At the HSE06+SOC level, the ZnSSe (Se fraction 0.0625)/ZnMgS (Zn fraction 0.5) interface on a (001) Zn₀.₈₇₅Cd₀.₁₂₅S substrate shows an electron barrier from the first layer into the second of 0.146 eV, a hole barrier from the first layer into the second of 0.522 eV, a computed first layer's gap of 3.22 eV and a computed second layer's gap of 3.89 eV.
At the a dielectric-dependent hybrid+SOC level, the BaSn₀.₇₅Ti₀.₂₅O₃/LaLuO₃ interface on a (001) Ba₀.₅Sr₀.₅ZrO₃ substrate (remark: this method failed a lab check: barrier for electrons) shows an electron barrier from the first layer into the second of 3.03 eV.
According to HSE06+SOC, GaAs0.5Sb0.5/In0.0625Ga0.9375As0.4375Sb0.5625 on InAs(001) has an electron barrier from the first layer into the second of -0.00162 eV, a hole barrier from the first layer into the second of 0.00256 eV, a computed first layer's gap of 0.299 eV and a computed second layer's gap of 0.300 eV.
At the a dielectric-dependent hybrid+SOC level, SrZr0.5Ti0.5O3/SrZr0.5Hf0.5O3 on SrZr0.5Ti0.5O3(001) (remark: this method failed a lab check: barrier for electrons) shows an electron barrier from the first layer into the second of 1.21 eV.
At the HSE06+SOC level, the ZnCdSe (Zn fraction 0.25)/Hg₀.₃₇₅Cd₀.₁₈₇₅Mg₀.₄₃₇₅S₀.₆₈₇₅Se₀.₃₁₂₅ interface on a (001) InP substrate shows an electron barrier from the first layer into the second of -0.0704 eV, a hole barrier from the first layer into the second of 0.388 eV, a computed first layer's gap of 1.51 eV and a computed second layer's gap of 1.82 eV.
According to HSE06+SOC, the SiGe (Ge fraction 0.75)/SiGe (Ge fraction 0.21875) interface on a (001) Si substrate has an electron barrier from the first layer into the second of -0.208 eV, a hole barrier from the first layer into the second of 0.556 eV, a computed first layer's gap of 0.608 eV and a computed second layer's gap of 0.956 eV.
At the HSE06+SOC level, AlAs0.625P0.375/In0.4375Al0.125Ga0.4375P on GaAs(110) shows an electron barrier from the first layer into the second of 0.269 eV, a hole barrier from the first layer into the second of -0.135 eV, a computed first layer's gap of 1.99 eV and a computed second layer's gap of 2.12 eV.
According to HSE06+SOC, the GaN/In₀.₁₈₇₅Al₀.₅₆₂₅Ga₀.₂₅N interface on a (101̄0) GaN substrate has an electron barrier from the first layer into the second of 0.0605 eV, a computed first layer's gap of 3.22 eV and a computed second layer's gap of 3.48 eV.
According to HSE06+SOC, the InGaAs (In fraction 0.3125)/In₀.₈₁₂₅Al₀.₁₈₇₅As₀.₈₇₅Sb₀.₁₂₅ interface on a (001) InP substrate has an electron barrier from the first layer into the second of 0.0422 eV, a hole barrier from the first layer into the second of -0.106 eV, a computed first layer's gap of 0.589 eV and a computed second layer's gap of 0.525 eV.
At the HSE06+SOC level, the GaAs/Al₀.₂₅Ga₀.₇₅As₀.₈₁₂₅P₀.₁₈₇₅ interface on a (001) GaAs substrate shows an electron barrier from the first layer into the second of 0.263 eV, a hole barrier from the first layer into the second of 0.200 eV, a computed first layer's gap of 1.30 eV and a computed second layer's gap of 1.77 eV.
At the HSE06+SOC level, the InAsSb (Sb fraction 0.9375)/InGaSb (In fraction 0.5625) interface on a (110) In₀.₅₆₂₅Ga₀.₄₃₇₅Sb substrate shows an electron barrier from the first layer into the second of -0.0213 eV and a computed second layer's gap of 0.176 eV.
At the HSE06+SOC level, the Ge/In₀.₁₈₇₅Al₀.₁₈₇₅Ga₀.₆₂₅As₀.₇₅P₀.₂₅ interface on a (110) GaAs substrate (remark: this method failed a lab check: barrier for electrons) shows an electron barrier from the first layer into the second of 0.164 eV.
At the HSE06+SOC level, the AlGaN (Al fraction 0.125)/AlN interface on a (0001) GaN substrate shows an electron barrier from the first layer into the second of 1.21 eV, a computed first layer's gap of 3.47 eV and a computed second layer's gap of 5.08 eV.
At the HSE06+SOC level, the InGaSb (In fraction 0.4375)/InAlSb (In fraction 0.1875) interface on a (001) AlSb substrate shows an electron barrier from the first layer into the second of 0.668 eV, a hole barrier from the first layer into the second of 0.429 eV, a computed first layer's gap of 0.300 eV and a computed second layer's gap of 1.40 eV.
According to HSE06+SOC, Ge/GaAs0.75P0.125Sb0.125 on Ge(110) (remark: this method failed a lab check: barrier for electrons) has an electron barrier from the first layer into the second of 0.0519 eV.
According to HSE06+SOC, the InAlAs (In fraction 0.25)/InGaAs (In fraction 0.5625) interface on a (001) InP substrate has an electron barrier from the first layer into the second of -0.816 eV, a hole barrier from the first layer into the second of -0.336 eV, a computed first layer's gap of 1.75 eV and a computed second layer's gap of 0.601 eV.
According to HSE06+SOC, Mg0.375Zn0.625O/ZnO on ZnO(10−10) has an electron barrier from the first layer into the second of -0.473 eV, a computed first layer's gap of 3.31 eV and a computed second layer's gap of 2.47 eV.
At the HSE06+SOC level, the GaAs/GaAsP (P fraction 0.0625) interface on a (001) In₀.₁₂₅Al₀.₈₇₅As substrate shows an electron barrier from the first layer into the second of 0.0268 eV, a hole barrier from the first layer into the second of 0.0143 eV, a computed first layer's gap of 1.14 eV and a computed second layer's gap of 1.18 eV.
At the HSE06+SOC level, the In₀.₁₈₇₅Al₀.₃₁₂₅Ga₀.₅As/In₀.₇₅Ga₀.₂₅As₀.₁₈₇₅P₀.₈₁₂₅ interface on a (001) InP substrate shows an electron barrier from the first layer into the second of -0.179 eV, a hole barrier from the first layer into the second of 0.227 eV, a computed first layer's gap of 1.14 eV and a computed second layer's gap of 1.19 eV.
At the HSE06+SOC level, In0.1875Ga0.8125P/Al0.125Ga0.875As on AlAs0.75P0.25(110) shows an electron barrier from the first layer into the second of -0.164 eV, a hole barrier from the first layer into the second of -0.391 eV, a computed first layer's gap of 2.04 eV and a computed second layer's gap of 1.48 eV.
According to a dielectric-dependent hybrid+SOC, K0.5Na0.5TaO3/SrHfO3 on KTaO3(001) (remark: this method failed a lab check: barrier for electrons) has an electron barrier from the first layer into the second of 2.23 eV.
According to HSE06+SOC, the Zn₀.₇₅Cd₀.₂₅S₀.₈₁₂₅Te₀.₁₈₇₅/Zn₀.₆₂₅Cd₀.₃₇₅S₀.₄₃₇₅Se₀.₃₇₅Te₀.₁₈₇₅ interface on a (001) GaAs substrate has an electron barrier from the first layer into the second of -0.130 eV, a hole barrier from the first layer into the second of -0.308 eV, a computed first layer's gap of 2.12 eV and a computed second layer's gap of 1.68 eV.
According to HSE06+SOC, In0.25Ga0.75As0.3125Sb0.6875/In0.125Ga0.875As0.125Sb0.875 on InAs(001) has an electron barrier from the first layer into the second of 0.170 eV, a hole barrier from the first layer into the second of -0.0838 eV, a computed first layer's gap of 0.336 eV and a computed second layer's gap of 0.422 eV.
At the HSE06+SOC level, the HgMgTe (Hg fraction 0.6875)/CdTe interface on a (001) CdTe substrate shows an electron barrier from the first layer into the second of 0.574 eV, a hole barrier from the first layer into the second of 0.168 eV, a computed first layer's gap of 0.524 eV and a computed second layer's gap of 1.27 eV.
At the HSE06+SOC level, the InGaN (In fraction 0.0625)/InGaN (In fraction 0.1875) interface on a (0001) ZnO substrate shows an electron barrier from the first layer into the second of -0.310 eV, a computed first layer's gap of 2.90 eV and a computed second layer's gap of 2.40 eV.
At the HSE06+SOC level, the GaN/InGaN (In fraction 0.125) interface on a (0001) In₀.₁₂₅Ga₀.₈₇₅N substrate shows an electron barrier from the first layer into the second of -0.291 eV, a computed first layer's gap of 3.04 eV and a computed second layer's gap of 2.69 eV.
At the HSE06+SOC level, Zn0.375Cd0.625Se/Cd0.6875Mg0.3125S0.375Se0.625 on InP(001) shows an electron barrier from the first layer into the second of 0.153 eV, a hole barrier from the first layer into the second of 0.376 eV, a computed first layer's gap of 1.62 eV and a computed second layer's gap of 2.15 eV.
In experiments on the interface of AlSb with InAs, the conduction band offset is 1.35 eV (in size). In experiments on the interface of InAs with AlSb, the valence band offset is 0.11 eV (AlSb's edge is the higher, 300 K). According to HSE06+SOC, InAs/AlSb on In0.9Ga0.1As(110) has an electron barrier from the first layer into the second of 1.18 eV, a hole barrier from the first layer into the second of -0.295 eV, a computed first layer's gap of 0.328 eV and a computed second layer's gap of 1.21 eV.
At the HSE06+SOC level, the HgCdS (Hg fraction 0.0625)/HgZnSe (Hg fraction 0.375) interface on a (001) Hg₀.₀₆₂₅Cd₀.₉₃₇₅S substrate shows an electron barrier from the first layer into the second of -0.127 eV, a hole barrier from the first layer into the second of -0.738 eV, a computed first layer's gap of 1.98 eV and a computed second layer's gap of 1.11 eV.
According to HSE06+SOC, Zn0.125Cd0.875Te/Hg0.3125Mg0.6875Se0.125Te0.875 on Zn0.25Cd0.75Te(001) has an electron barrier from the first layer into the second of -0.0576 eV, a hole barrier from the first layer into the second of 0.317 eV, a computed first layer's gap of 1.30 eV and a computed second layer's gap of 1.56 eV.
According to HSE06+SOC, the Al₀.₀₆₂₅Ga₀.₉₃₇₅As₀.₈₇₅Sb₀.₁₂₅/InAs interface on a (110) InP substrate has an electron barrier from the first layer into the second of -0.150 eV, a computed first layer's gap of 0.518 eV and a computed second layer's gap of 0.375 eV.
According to a dielectric-dependent hybrid+SOC, the β-(Al₀.₇₅In₀.₂₅)₂O₃/β-Al₀.₂₅In₀.₂₅Ga₁.₅O₃ interface on a (001) β-Ga₂O₃ substrate has an electron barrier from the first layer into the second of -0.809 eV, a computed first layer's gap of 6.11 eV and a computed second layer's gap of 5.04 eV.